glassy Ta17.3Al9.3Ti5.4O68 / r²SCAN+rVV10 (remark: a learned potential made the glass) / electronic dielectric constant ε_el: 3.99 / static dielectric constant: 17.0
glassy ZrO2, S_{O} center / HSE06 (remark: this method failed its lab check; a learned potential made the glass) / CTL standard deviation across sites, (+2/+1), relative to E_VBM: 0.38 eV / CTL standard deviation across sites, (+1/0), relative to E_VBM: 0.39 eV / CTL standard deviation across sites, (0/-1), relative to E_VBM: 0.18 eV / CTL standard deviation across sites, (+2/0), relative to E_VBM: 0.36 eV
glassy Hf26.9La6.3Ba1.7O65 / r²SCAN+rVV10 (remark: a learned potential made the glass; this method failed its lab check; its conductivities tend to be low) / κ_AF at 100 K: 0.388 W m⁻¹ K⁻¹ / κ_AF at 150 K: 0.523 W m⁻¹ K⁻¹ / κ_AF at 200 K: 0.623 W m⁻¹ K⁻¹ / κ_AF at 250 K: 0.694 W m⁻¹ K⁻¹ / κ_AF at 400 K: 0.806 W m⁻¹ K⁻¹ / κ_AF at 500 K: 0.840 W m⁻¹ K⁻¹
glassy Hf18.3Si8.1La3.7Ti3.7O66 / r²SCAN+rVV10 (remark: a learned potential made the glass) / average Hf Born effective charge Z*: 4.83 e / average La Born effective charge Z*: 4.23 e / average O Born effective charge Z*: -2.27 e / average Si Born effective charge Z*: 3.56 e / average Ti Born effective charge Z*: 4.43 e
glassy La2Si2O7, Nb_{La} center, site-averaged / HSE06 (remark: this method failed its lab check; a learned potential made the glass) / effective Hubbard U in charge state +1: 0.86 eV / effective Hubbard U in charge state 0: 0.77 eV
glassy In2O3, Ca_{In} center, site-averaged / HSE06 (remark: this method failed its lab check; a learned potential made the glass) / (−/0) acceptor level above the valence band: 0.92 eV / (−/0) acceptor level below the conduction band: 1.20 eV
a-WNi (atomic ratio W:Ni = 64:36) / r2SCAN (remark: a learned potential made the glass; some cells are partly ordered) / density ρ: 16.2 g/cm³
glassy GeSiAsSe (atomic ratio Ge:Si:As:Se = 14:11:16:59) / r²SCAN+D3 (remark: a learned potential made the glass) / E_form: -0.197 eV per atom
amorphous Ga78Si22 oxide / r²SCAN with HSE06's shift (remark: a learned potential made the glass) / RI at 633 nm: 1.764
amorphous Hf65Si22Y13 oxide / r²SCAN+rVV10 (remark: a learned potential made the glass) / average Hf Born effective charge Z*: 4.84 e / average O Born effective charge Z*: -2.28 e / average Si Born effective charge Z*: 3.45 e / average Y Born effective charge Z*: 3.86 e
glassy Hf18.4Al12.4Ti4.6O64.6 / r²SCAN+rVV10 (remark: a learned potential made the glass) / density ρ: 7.09 g/cm³
glassy Sn20.8In12.8Zn2.9O63.6 / r²SCAN+rVV10 (remark: a learned potential made the glass) / Cahill-Watson-Pohl minimum thermal conductivity at room temperature: 0.91 W m⁻¹ K⁻¹ / high-temperature minimum thermal conductivity (Cahill model): 1.0 W m⁻¹ K⁻¹ / longitudinal sound velocity: 5.05 km s⁻¹ / v_T: 2.51 km s⁻¹
amorphous Si4O5N2, Cl on O's site, mean over sites, Fermi level at the valence band's top, against Cl2 molecules and O2 molecules / HSE06 (remark: this method failed its lab check in oxides; a learned potential made the glass; HSE06 spreads holes too much in silica; the carrier often lies away from the defect) / E_f (q = 0): 5.18 eV / E_f (q = -1): 7.72 eV
glassy Hf18.6Zr9Al5.2La1.7O65.5 / r²SCAN+rVV10 (remark: a learned potential made the glass) / density ρ: 7.46 g/cm³
amorphous Si48Se29Te23 / r²SCAN+rVV10 (remark: a learned potential made the glass) / density ρ: 3.63 g/cm³
glassy GeTeS (atomic ratio Ge:Te:S = 35:52:13) / r²SCAN with HSE06's shift (remark: a learned potential made the glass) / RI at 1550 nm: 3.904